| compound | system | theory | remark | lattice thermal conductivity κL at 200 K [W/(m·K)] | lattice thermal conductivity κL at 400 K [W/(m·K)] | lattice thermal conductivity κL at 600 K [W/(m·K)] |
|---|---|---|---|---|---|---|
| c-BN | Zn in an interstitial position, defect charge +2, concentration 1e20 cm⁻³, carrier-phonon scattering not included | r2SCAN + T-matrix and Boltzmann transport | this method missed its lab check on dopants that give free carriers; the defect's scattering is probably a little low | 388 | 219 | 191 |